DFT results

PBEsol predicts that a neutral missing Mn atom in rhombohedral MnRuFeAl (No. 160) (32-site supercell) (remark: doubtful: the average over energy may be far from the value at the Fermi level itself, and can even change the other way) has a density of states N(E) averaged over approximately EF ± 0.4 eV of 0.850 states/eV per atom. SG4 gives a neutral B-on-Rh antisite defect in tetragonal LaRh2B2N (No. 139) (30-site supercell) a density of states N(E) averaged over approximately EF ± 0.4 eV of 0.253 states/eV per atom. GAM predicts that tetragonal Ti2CoCu (No. 99) has a density of states N(E) averaged over approximately EF ± 0.4 eV of 0.979 states/eV per atom, a near-EF spin polarization of -13.09 % and a maximum local spin moment of 1.469 μ_B. PBEsol gives Cd substituting for Ga in SrCuGa2Al (I-4m2) (1 in 10) a density of states N(E) averaged over approximately EF ± 0.4 eV of 0.378 states/eV per atom. r2SCAN predicts that a Hf atom occupying a Ta lattice site (next to 7 Mo, 4 Ta and 3 W) in trigonal Ta4W2Mo3 (No. 164) (x_Hf = 25%) has a density of states N(E) averaged over approximately EF ± 0.4 eV of 0.765 states/eV per atom. HSE06 predicts that a Pt atom occupying a Ni lattice site in tetragonal TiNi2Cu (No. 123) (x_Pt = 6.25%) has a density of states N(E) averaged over approximately EF ± 0.4 eV of 0.297 states/eV per atom. PBEsol predicts that monoclinic Mg2La3Ag (No. 12) has a density of states N(E) averaged over approximately EF ± 0.4 eV of 1.026 states/eV per atom. PBEsol gives tetragonal Zr2NbAu (No. 123) a density of states N(E) averaged over approximately EF ± 0.4 eV of 1.004 states/eV per atom. HSE06 gives a Fe atom occupying a vanadium lattice site (next to 4 Mo, 4 Pd and 6 V) in tetragonal V3Mo2Pd (No. 123) (1 out of 12) a density of states N(E) averaged over approximately EF ± 0.4 eV of 0.601 states/eV per atom and a maximum local spin moment of 3.396 μ_B. TM predicts that an Ag atom occupying an In lattice site in rhombohedral MgPd3In3 (No. 166) (1 out of 12) has a density of states N(E) averaged over approximately EF ± 0.4 eV of 0.393 states/eV per atom. PBEsol predicts that a neutral missing Y atom (13-fold site) in hexagonal Y8Te (No. 189) (27-site supercell) has a density of states N(E) averaged over approximately EF ± 0.4 eV of 1.296 states/eV per atom. HSE06 predicts that Ti3Ru8Al5 (I4mm) has a density of states N(E) averaged over approximately EF ± 0.4 eV of 0.486 states/eV per atom. SG4 gives monoclinic CsPd2F5 (No. 15) a density of states N(E) averaged over approximately EF ± 0.4 eV of 0.537 states/eV per atom. optB88-vdW predicts that V7Ir (Im-3m) has a density of states N(E) averaged over approximately EF ± 0.4 eV of 1.204 states/eV per atom. LDA gives a neutral Nb-on-Hf antisite defect (site 1 of 3) in trigonal Hf3NbC2Si2 (No. 156) (32-site supercell) a density of states N(E) averaged over approximately EF ± 0.4 eV of 0.395 states/eV per atom. mBEEF predicts that a Mo atom occupying a Si lattice site in tetragonal Hf3Si2 (No. 127) (1 out of 12) has a density of states N(E) averaged over approximately EF ± 0.4 eV of 0.659 states/eV per atom. r²SCAN+SOC gives orthorhombic Ca6Pt5Au (No. 71) a density of states N(E) averaged over approximately EF ± 0.4 eV of 0.243 states/eV per atom. HSEsol gives Cl substituting for Se in Zr3Ti3CoSe2 (P-62m) (8.33% Cl) a density of states N(E) averaged over approximately EF ± 0.4 eV of 0.476 states/eV per atom. HSEsol gives a neutral missing Sn atom (site 4 of 4) in monoclinic Sn4GeSi7 (No. 8) (36-site supercell) a density of states N(E) averaged over approximately EF ± 0.4 eV of 0.067 states/eV per atom. HSE06 gives Sb substituting for P in Y4AsPSe2 (P2/m) (1 in 4) a density of states N(E) averaged over approximately EF ± 0.4 eV of 0.273 states/eV per atom. HSE06 gives a Ni atom occupying an Au lattice site in orthorhombic Rh3AuZn4 (No. 47) (1 out of 4) a density of states N(E) averaged over approximately EF ± 0.4 eV of 0.264 states/eV per atom. r2SCAN predicts that Hf substituting for Y in Y2Ru3Co (R-3m) (12.5% Hf) has a density of states N(E) averaged over approximately EF ± 0.4 eV of 0.862 states/eV per atom, a near-EF spin polarization of -16.66 %, a net spin magnetization integrated over the cell of 3.66 μ_B and a maximum local spin moment of 1.555 μ_B. TM predicts that a Mg atom occupying a Ti lattice site (site 1 of 2) in hexagonal Ti4CrAlC2 (No. 187) (x_Mg = 25%) has a density of states N(E) averaged over approximately EF ± 0.4 eV of 0.626 states/eV per atom, a near-EF spin polarization of 0.03 %, a net spin magnetization integrated over the cell of 2.728 μ_B and a maximum local spin moment of 3.096 μ_B. LDA gives NaCl-type ScS a density of states N(E) averaged over approximately EF ± 0.4 eV of 0.558 states/eV per atom. BEEF-vdW gives a Cl atom occupying a Te lattice site (site 1 of 6) in trigonal TiMo3Se2Te6 (No. 156) (1 out of 18) a density of states N(E) averaged over approximately EF ± 0.4 eV of 0.486 states/eV per atom. PBEsol gives a 2D form of OsO2Cl2 a density of states N(E) averaged over approximately EF ± 0.4 eV of 0.717 states/eV per atom. PBEsol predicts that a neutral Y-on-Al antisite defect in orthorhombic YCu3Al2 (No. 63) (24-site supercell) has a density of states N(E) averaged over approximately EF ± 0.4 eV of 0.464 states/eV per atom. HSE06 gives a Hf atom occupying a Nb lattice site (next to 2 C and 4 N) in tetragonal TiNb3C2N2 (No. 139) (1 out of 12) a density of states N(E) averaged over approximately EF ± 0.4 eV of 0.318 states/eV per atom. PBEsol gives monoclinic Ti2Nb3Ta2C7 (No. 8) a density of states N(E) averaged over approximately EF ± 0.4 eV of 0.330 states/eV per atom. PBEsol gives a neutral Co vacancy (next to 12 Co) in Co7Ga (Fm-3m) (32-atom cell) a density of states N(E) averaged over approximately EF ± 0.4 eV of 1.381 states/eV per atom, a near-EF spin polarization of -61.83 % and a maximum local spin moment of 1.622 μ_B. HSE06 gives a neutral missing Ag atom in tetragonal Y4Ag (No. 87) (25-site supercell) a density of states N(E) averaged over approximately EF ± 0.4 eV of 1.063 states/eV per atom. MS-PBEl predicts that a neutral Hf-on-Ti antisite defect in hexagonal ordered Hf0.5Ti0.5N (No. 194) (32-site supercell) has a density of states N(E) averaged over approximately EF ± 0.4 eV of 0.128 states/eV per atom.